{"formula": "KAg₃CdC₆N₆", "sg": "P312", "case": "neutral Cdᵢ, 34-atom cell, from the pure elements", "xc": "DFT-HSE06", "formation enthalpy [eV]": 1.32}
{"formula": "Sc₅NO₅", "sg": "C2/m", "case": "neutral V(O) (site 3 of 3), 33-atom cell, from the pure elements", "xc": "vdW-DF", "remark": "doubtful: it includes the strain energy of another functional's geometry", "formation enthalpy [eV]": 7.09}
{"formula": "Cr5MnSi2", "sg": "P-4m2", "case": "neutral Cr-on-Si antisite, 32-atom cell, from the pure elements", "xc": "WC", "remark": "doubtful: it includes the strain energy of another functional's geometry", "formation enthalpy [eV]": 2.12}
{"formula": "MgBi₄O₈", "sg": "P-1", "case": "neutral V(Bi) (site 1 of 3), 26-atom cell, from the pure elements", "xc": "DFT-HSE06", "remark": "doubtful: it includes the strain energy of another functional's geometry", "formation enthalpy [eV]": 6.62}
{"formula": "Sc₆BiO₁₂", "sg": "R-3", "case": "neutral V(O) (4-fold site), 38-atom cell, from the pure elements", "xc": "DFT-HSE06", "remark": "doubtful: it includes the strain energy of another functional's geometry", "formation enthalpy [eV]": -2.29}
{"formula": "MoCuAl₂", "sg": "Cmmm", "case": "neutral Al(Mo), 32-atom cell, from the pure elements", "xc": "DFT-r2SCAN", "formation enthalpy [eV]": 0.19}
{"formula": "Ca₃Pt₆PdB₂", "sg": "C2/m", "case": "neutral V(B), 36-atom cell, from the pure elements", "xc": "DFT-PBEsol", "formation enthalpy [eV]": 1.30}
{"formula": "La₃Pd₄", "sg": "P2₁/m", "case": "neutral V(Pd) (next to 6 La and 3 Pd), 28-atom cell, La-rich", "xc": "r2SCAN+rVV10", "formation enthalpy [eV]": 0.17}
{"formula": "NiAgIn4", "sg": "P4/mmm", "case": "neutral In-on-Ni antisite, 24-atom cell, from the pure elements", "xc": "DFT-r2SCAN", "remark": "doubtful: the cell, or its vacuum, may be too small for this result", "formation enthalpy [eV]": 0.97}
{"formula": "In₅GaPSb₅", "sg": "Cm", "case": "neutral V(In) (site 5 of 5), 36-atom cell, from the pure elements", "xc": "MS1", "remark": "doubtful: it includes the strain energy of another functional's geometry", "formation enthalpy [eV]": 2.23}
{"formula": "Ca₄Ni₃Bi₈", "sg": "P-4m2", "case": "neutral V(Ca) (11-fold site), 30-atom cell, from the pure elements", "xc": "DFT-HSE06", "remark": "doubtful: it includes the strain energy of another functional's geometry", "formation enthalpy [eV]": 2.48}
{"formula": "In₄Al₃P₄As₃", "sg": "P1", "case": "neutral P(In) (site 4 of 4), 28-atom cell, from the pure elements", "xc": "rMS-RPBEl", "remark": "doubtful: it includes the strain energy of another functional's geometry", "formation enthalpy [eV]": 2.32}
{"formula": "ordered In₀.₈₇₅Ga₀.₁₂₅As₀.₁₂₅Sb₀.₈₇₅", "sg": "P1", "case": "neutral V(In) (site 5 of 7), 48-atom cell, from the pure elements", "xc": "BEEF-vdW", "remark": "doubtful: it includes the strain energy of another functional's geometry", "formation enthalpy [eV]": 1.97}
{"formula": "Mg₂IrSi₂", "sg": "P4/mbm", "case": "neutral V(Si), 40-atom cell, from the pure elements", "xc": "DFT-HSE06", "remark": "doubtful: it includes the strain energy of another functional's geometry", "formation enthalpy [eV]": 2.95}
{"formula": "BaPt2InSn", "sg": "P-1", "case": "neutral C interstitial, 30-atom cell, from the pure elements", "xc": "rev-vdW-DF2", "remark": "doubtful: it includes the strain energy of another functional's geometry", "formation enthalpy [eV]": 2.37}
{"formula": "Ga₂Al₄AsSb₅", "sg": "P3m1", "case": "neutral Ga(Al) (site 3 of 4), 36-atom cell, from the pure elements", "xc": "DFT-HSE06", "remark": "doubtful: it includes the strain energy of another functional's geometry", "formation enthalpy [eV]": 0.27}
{"formula": "Sc₁₀In₃Sb₃", "sg": "P-62m", "case": "neutral V(Sb), 32-atom cell, from the pure elements", "xc": "r2SCAN+SOC", "formation enthalpy [eV]": 4.13}
{"formula": "NiAu₅Cu₆", "sg": "Cmmm", "case": "neutral V(Au) (site 2 of 3), 36-atom cell, from the pure elements", "xc": "DFT-PBEsol", "formation enthalpy [eV]": 1.69}
{"formula": "La8Sb5Te", "sg": "I-4", "case": "neutral Sb vacancy (site 2 of 2), 28-atom cell, from the pure elements", "xc": "r2SCAN+D3(BJ)", "formation enthalpy [eV]": 4.30}
{"formula": "CaZn11", "sg": "I41/amd", "case": "neutral Zn vacancy (site 3 of 3), 24-atom cell, Ca-rich", "xc": "DFT-HSE06", "remark": "doubtful: it includes the strain energy of another functional's geometry", "formation enthalpy [eV]": 0.57}
{"formula": "ilmenite-type sodium manganese trichloride", "case": "neutral V(Mn), 30-atom cell, from the pure elements", "xc": "DFT-PBEsol", "formation enthalpy [eV]": 2.17}
{"formula": "ordered AlAs₀.₂Sb₀.₈", "sg": "Imm2", "case": "neutral Oᵢ, 50-atom cell, from the pure elements", "xc": "SevenNet-0 (machine-learned potential)", "formation enthalpy [eV]": -2.73}
{"formula": "MgHf₄S₈", "sg": "C2/m", "case": "neutral V(S) (site 1 of 3), 26-atom cell, from the pure elements", "xc": "r2SCAN+SOC", "formation enthalpy [eV]": 4.45}
{"formula": "ordered Rb₀.₅K₀.₅SnBi", "sg": "P3m1", "case": "neutral Biᵢ, 24-atom cell, from the pure elements", "xc": "DFT-r2SCAN", "formation enthalpy [eV]": 1.49}